Simulation summary

According to PBEsol, a (0 1 0)-oriented surface of FeB-type titanium monosilicide (d$_{slab}$ = 5.4 Å) has an average nearest-neighbor distance of 2.432 Å, a geometric slab thickness excluding atomic radii of 3.858 Å and a smallest interatomic separation of 2.362 Å.